Calculated properties

| crystal | space group | system | method | remark | result | measured |
|---|---|---|---|---|---|---|
| CoV2O4 | I41/amd | - | PBE+U | - | atomic volume 11.2 Å3/atom | - |
| YSc4N5 | R-3m | +1% uniaxial strain along [0001], other dimensions held | DFT (PBEsol) | - | E_strained − E_unstrained 1.401 meV atom⁻¹; uniaxial tensile stress (negative in compression) 4.086 GPa | - |
| WTiRu2O8 (tungsten titanium ruthenium oxide) | P2/m | +1.5% strain along [001], no Poisson relaxation | DFT (PBEsol) | - | average DOS within approximately ±0.4 eV of the Fermi level 0.519 states/eV per atom; E_strained − E_unstrained 2.224 meV atom⁻¹; uniaxial tensile stress (negative in compression) 4.998 GPa | - |
| CoCu3 | Cmme | - | EAM (force field) | - | atomic volume 12.1 Å3/atom | - |
| CsLi3S2 | P-3m1 | +2% biaxial strain in the (0001) plane | r2SCAN+SOC | - | calculated E_gap 3.01 eV | - |
| Ta10Ge3Si3 | Fmm2 | - | LAK | - | average DOS within approximately ±0.4 eV of the Fermi level 0.439 states/eV per atom | - |
| SnWO5 (tin tungsten oxide) | I4mm | under 8 GPa pressure | HSE06@PBE | - | calculated smallest direct gap 4.305 eV | - |
| TiSi | Cmmm | - | RPBE | without LO-TO splitting | highest phonon wavenumber at q = 0 (without LO–TO splitting) 345 cm⁻¹ | - |
| LiBi6Se8 (lithium bismuth selenide) | R-3 | - | r2SCAN meta-GGA | doubtful: it includes the strain energy of another functional's geometry | formation enthalpy -0.33 eV/atom | - |
| Br3H3Sc2 | R32 | - | SevenNet-0+D3(BJ) (machine-learned potential) | - | atomic volume 16.5 Å3/atom | - |
| intermetallic LuNi5 | P6/mmm | - | LDA (VWN) | - | calculated E_gap 0.00 eV | - |
| Mn3FeSb4 (manganese iron antimonide) | P2/m | - | SevenNet-l3i5 (machine-learned potential) | - | atomic volume 19.3 Å3/atom | - |
| rutile germania | P42/mnm | - | GW (G0W0 from LDA) | - | calculated E_gap 3.69 eV | band gap 4.68 eV (rutile) |
| Ti8C5 (titanium carbide) | R-3m | under biaxial strain of -0.75% in the (0001) plane | DFT (PBE) | - | lattice parameter a 6.088 angstrom; cell parameter along the c axis 14.94 angstrom; density ρ 4.603 g cm⁻³; average nearest-neighbor distance ⟨d_NN⟩ 2.109 angstrom; min. Ti–1NN distance 2.100 angstrom; distance from titanium to the furthest atom in its first coordination sphere 2.155 angstrom | unstrained Ti8C5 (trigonal ordered, R-3m): a = 6.115, c = 14.9 Å |
| intermetallic Fe2PtPd2Ni3 | Pmm2 | - | EAM (force field) | - | bulk modulus B_0 167 GPa | - |
| Pb2SSe | P4/mmm | under biaxial strain of -2.4% in the (001) plane | SCAN | - | E_strained − E_unstrained 16.57 meV atom⁻¹; mean in-plane stress (negative in compression) -4.064 GPa | - |